O vacancy with added Cl near the interface of monoclinic HfO₂(001) on amorphous SiO₂, within monoclinic HfO₂, 0.7 Å away from interface no. 1
functional: r2SCAN
remark: one site in one model; the defect moves or rebonds away from this site; the same calculation in HSE06 missed its lab check
transition level above valence band of monoclinic HfO2 (+1/0): 4.40 eV